DFT results

Within r2SCAN+rVV10//rev-vdW-DF2, the reaction HF* → F* + H* on Si-terminated C54-TiSi2(111) (remark: the same calculation in rev-vdW-DF2 missed its lab check) is found to have an activation barrier from the adsorbed reactant of 0.28 eV and an energy of the transition state relative to the gas-phase reactant of 0.05 eV.
the asymmetric 51.7° grain boundary (6 -8 5)/(2 0 -1) (Σ25) in L12 Al3Sc was studied in r2SCAN + Landauer transport (remark: this method missed its lab check on pure metals' clean boundaries), where its specific resistance equals 2.05 fΩ m², its mean electron reflection probability (incident from the (6 -8 5) grain) equals 52.7 %, its mean electron reflection probability (incident from the (2 0 -1) grain) equals 54.6 % and its Landauer conductance per area equals 0.2618 ×10¹⁵ S/m².